Calculated properties

Compound, Symmetry, Functional, Result, expt.
Ca8Ni15O40Si, Pm, r2SCAN+U, volumetric mass density 3.78 g/cm3; energy relative to competing phases 141 meV atom⁻¹, -
CsGd2Ru8Si4As4, P4/mmm, r²SCAN, volumetric mass density 6.58 g/cm3; energy relative to competing phases 99 meV atom⁻¹; crystal binding energy relative to isolated atoms 5.37 eV/atom; D(E_F) 0.29 per eV per atom, -
Ag12Cd11Ga11GdTe36Zn, Cm, r2SCAN+rVV10, volumetric mass density 5.88 g/cm3; energy relative to competing phases 40 meV atom⁻¹; crystal binding energy relative to isolated atoms 2.91 eV/atom, -
Cl4Nb, I4/mmm, r2SCAN+rVV10, volumetric mass density 2.88 g/cm3; energy relative to competing phases 88 meV atom⁻¹; crystal binding energy relative to isolated atoms 3.93 eV/atom, "Cl4Nb (monoclinic, C2/m): density 3.2 g/cm³ (298 K)"